{"formula": "cyclo-[C(CH2CH3)CH2CH2CH2CH2] on Al-terminated NiAl(100)", "xc": "rev-vdW-DF2", "minimum bond length from adsorbed-species carbon to surface aluminum [angstrom]": 2.07, "length of the longest C-C bond within the adsorbed species [angstrom]": 1.56}
{"formula": "CH2CHN(CH2)CH2 on Al-terminated Ni2Al3(10-11)", "xc": "rev-vdW-DF2", "minimum bond length from adsorbed-species carbon to surface aluminum [angstrom]": 2.07, "C–C bond distance in the adsorbate [angstrom]": 1.44, "largest C-N bond length inside the adsorbate [angstrom]": 1.46}
{"formula": "ring adsorbate cyclo[CH2CH2CH2CH2CH2CH2CHCH] on η2-CuAl(001) (Al/Cu-terminated, b < c < a)", "xc": "rev-vdW-DF2", "minimum bond length from adsorbed-species carbon to surface aluminum [angstrom]": 2.04, "length of the longest C-C bond within the adsorbed species [angstrom]": 1.54}